- θ-aluminum oxide, uniaxial strain ∥ [001]: -2.4%: MACE-MPA-0 (machine-learned potential) strain energy E_s 5.337 meV atom⁻¹, uniaxial tensile stress (negative in compression) -7.368 GPa
- CaCoO2 [P4/mmm], -0.8% uniaxial strain along [100]: SevenNet-l3i5 (machine-learned potential) strain energy E_s 0.147 meV atom⁻¹, uniaxial tensile stress (negative in compression) -0.509 GPa
- Mg3Zn3SSe5 [Cm]: r²SCAN m_h* (harmonic average over directions) 0.420 mₑ
- RuCo [R-3m]: SCAN (remark: not the ground state; doubtful) total magnetic moment per atom 1.15 Bohr magnetons per atom
- PdSnTe₂S₂ [P2/m]: r²SCAN mass density 6.031 g/cc, average nearest-neighbor distance 2.606 angstrom, unit cell dimension a 5.822 angstrom, b-axis lattice constant 3.823 angstrom, unit-cell parameter c 6.735 angstrom, cell angle beta (conventional cell) 90.89 degrees
- Ga₆AsSb₅ [Cm], +1.5% [001]/[010] shear strain: PET-MAD-S 1.6 (machine-learned potential) strain energy E_s 0.361 meV atom⁻¹, shear stress component 0.300 GPa
- La2PtIn5Ga5 [I-4m2]: GGA-PBE formation energy -0.38 eV/atom
- orthorhombic indium monosulfide, P21/c starting geometry: GGA-PBEsol relative total energy (Pnnm phase taken as zero) 0.00 meV atom⁻¹
- βII-lithium orthovanadate, uniaxial strain ∥ [010]: +0.8%: SevenNet-0 (machine-learned potential) strain energy E_s 0.160 meV atom⁻¹, uniaxial tensile stress (negative in compression) 0.579 GPa
- thortveitite-type magnesium pyroarsenate [C2/m], +1% equibiaxial strain in (001): PBE0@PBE computed minimum direct band gap 5.637 eV
- anti-CdCl2-type Cs2O [R-3m], -2.25% biaxial strain in the (0001) plane, other dimensions held: r²SCAN (remark: without LO-TO splitting) highest optical phonon frequency at Γ 295 cm⁻¹
- potassium lead tribromide (KPbBr₃) [Pm3̄m], at 2 GPa: HSEsol computed band gap 1.81 eV
- PbSb₂Te₄ [R3̄m]: DFT-LDA V/N 31.6 Å³ per atom
- wurtzite cadmium selenide [P6₃mc], uniaxial strain ∥ [0001]: -1%: GLLB-SC computed minimum direct band gap 1.398 eV [experimental value: unstrained CdSe (P63mc): band gap 1.73 eV (bulk)]
- Sn₆Mn₆Hf [P6/mmm], NSP calculation: GGA-PBEsol V/N 15.9 Å³ per atom
- Ca₃BN₃ [P4/mmm]: GGA-PBEsol formation energy -1.16 eV/atom